DFT results

Cd2Hg2ZnSe5 [R3m], +2.4% biaxial strain in the (10-10) plane, other dimensions held; r2SCAN (remark: without LO-TO splitting); top zone-centre optical mode 204 cm-1
rhombohedral Cr₂NbC₂ [R3̄m], uniaxial [11̄00] strain of -0.75%; PBEsol (remark: without LO-TO splitting); top zone-centre optical mode 633 cm-1